First-principles data

According to r2SCAN+SOC, the point defect Cu_Ta in TaB2 [P-3m1, no. 164] (1 in every 18 substituted) has a DOS within ~0.4 eV of EF of 0.277 states/eV per atom.